DFT results

tetragonal Zr₂Pt₂GaBi [I-42d, no. 122], (110) surface plane, 6.7 Å thick | r2SCAN meta-GGA | surface energy: 1.68 J/m2
cubic ScAuZnIn [F-43m, no. 216], (110) surface plane, 7.0 Å thick | optB88-vdW (remark: doubtful: it includes the strain energy of another functional's geometry) | surface energy: 0.99 J/m2
tetragonal WCr₂ [I4/mmm, no. 139], (001) surface plane, 13.2 Å thick | PET-OMat-S (machine-learned potential) | surface energy: 3.14 J/m2
tetragonal YAu₂Ga₂ [I4/mmm, no. 139], (100) surface plane, 7.9 Å thick | rMS-RPBEl (remark: doubtful: it includes the strain energy of another functional's geometry) | surface energy: 1.11 J/m2
monoclinic Mg₂AgInSe₄ [Cm, no. 8], (010) surface plane, 8.5 Å thick | BLYP (remark: doubtful: it includes the strain energy of another functional's geometry) | surface energy: 0.28 J/m2
tetragonal EuIn₂Ir₄Ge₄ [I-42m, no. 121], (001) surface plane, 8.7 Å thick | r2SCAN meta-GGA | surface energy: 1.72 J/m2
Ca2Pd2Ag [Immm], (100) surface, 6.7 Å film | HSE06 hybrid DFT (remark: doubtful: it includes the strain energy of another functional's geometry) | surface energy: 0.92 J/m2
tetragonal LaGa₆ [P4/nbm, no. 125], (101) surface plane, 11.8 Å thick | DFT (PBEsol) | surface energy: 1.02 J/m2
trigonal InBSb₂ [P3m1, no. 156], (11-20) surface plane, 4.0 Å thick | DFT (PBEsol) | surface energy: 0.27 J/m2
trigonal BaSbAs [P3m1, no. 156], (11-20) surface plane, 14.4 Å thick | HSE06 hybrid DFT (remark: doubtful: it includes the strain energy of another functional's geometry) | surface energy: 0.18 J/m2
tetragonal Y₂ScGe₂ [P4/mbm, no. 127], (100) surface plane, 14.5 Å thick | HISS (remark: doubtful: it includes the strain energy of another functional's geometry) | surface energy: 1.57 J/m2
orthorhombic Pd₈AuSn₂ [Immm, no. 71], (001) surface plane, 6.0 Å thick | MACE-MPA-0 (machine-learned potential) | surface energy: 1.31 J/m2
tetragonal Ti₂Ir [I4/mmm, no. 139], (100) surface plane, 4.6 Å thick | DFT-LDA (remark: doubtful: it includes the strain energy of another functional's geometry) | surface energy: 3.37 J/m2
rhombohedral SrCu₃ [R-3m, no. 166], (11-20) surface plane, 4.2 Å thick | DFT (PBEsol) | surface energy: 1.05 J/m2
orthorhombic GaAlNAs [Pmn2₁, no. 31], (100) surface plane, 5.2 Å thick | r2SCAN+D4 | surface energy: 1.07 J/m2
Sc5SnBi4 [I4/m], (110) surface, 19.8 Å film | HSE06 hybrid DFT (remark: doubtful: it includes the strain energy of another functional's geometry) | surface energy: 0.81 J/m2
MgPd2As [Pnma], (001) surface, 14.0 Å film | HSE06 hybrid DFT (remark: doubtful: it includes the strain energy of another functional's geometry) | surface energy: 1.02 J/m2
AgZn4 [C2/m], (001) surface, 5.5 Å film | DFT (PBEsol) | surface energy: 1.13 J/m2
hexagonal BaMo₃Te₃ [P6₃/m, no. 176], (0001) surface plane, 6.8 Å thick | PET-MAD-S 1.6 (machine-learned potential) | surface energy: 0.87 J/m2
orthorhombic Fe₅Ni₆Cu [Cmmm, no. 65], (010) surface plane, 10.5 Å thick | r2SCAN meta-GGA | surface energy: 2.51 J/m2
trigonal Pb₅CdS₆ [P-3m1, no. 164], (10-10) surface plane, 10.7 Å thick | r2SCAN meta-GGA | surface energy: 0.43 J/m2
tetragonal LaTiAlGe₂ [I-4m2, no. 119], (100) surface plane, 10.2 Å thick | r2SCAN meta-GGA | surface energy: 1.42 J/m2
hexagonal La₆IrSn₂ [P-62m, no. 189], (10-10) surface plane, 14.7 Å thick | vdW-DF-cx (remark: doubtful: it includes the strain energy of another functional's geometry) | surface energy: 1.11 J/m2
monoclinic LiVF₆ [C2/m, no. 12], (100) surface plane, 11.3 Å thick | LAK (remark: doubtful: it includes the strain energy of another functional's geometry) | surface energy: 0.17 J/m2